DFT results

When the TiMo3CN(1 0 0) surface (#44) (film thickness 8.5 Å) is calculated with PET-OMAD-S (machine-learned potential), the surface energy is 2.18 J/m2.

When aluminum incorporated on the silicon sublattice (Al_{Si}) in NiSi (#59) (dopant: Al, 12.5%) is calculated with PBEsol, the lattice constant a is 2.944 Å, the lattice constant b is 3.279 Å, the lattice constant c is 4.724 Å, the mean distance from the doped site to its 6 nearest neighbours is 2.411 Å and the change in volume per atom is 0.829 %.

When the (11-20) surface of WN2 (P-6m2) (5.8 Å film) is calculated with r2SCAN, the surface energy is 3.69 J/m2.

When wurtzite GaN is calculated with PBEsol, the lattice constant a is 3.183 Å, the lattice constant c is 5.185 Å, the density is 6.114 g/cm³, the mean distance to the nearest neighbour is 1.946 Å and the shortest distance between two atoms is 1.946 Å. When it is measured, a = 3.189, c = 5.185 Å (wurtzite, 298 K) and the density is 6.1 g/cm³ (hexagonal, 293 K).

We ran PBEsol on Ga2Ta3 (#127) and found that its formation energy is -0.32 eV/atom.

When a (10-10) surface slab of BaMg2 (film thickness ~11 Å) is calculated with PBEsol, the lattice constant a is 6.553 Å, the lattice constant b is 10.44 Å, the mean distance to the nearest neighbour is 3.297 Å and the height between the outermost atoms is 9.498 Å.

We ran PBEsol on aluminum incorporated on the germanium sublattice (Al_{Ge}) (next to 1 Au, 3 Pt and 6 Zn) in PtAuZn2Ge2 (#160) (1 out of 8) and found that its substitution energy is -0.61 eV.

When YIn2AlN4 (#8) is calculated with PET-MAD-S 1.6 (machine-learned potential), the volume is 12.0 Å³/atom.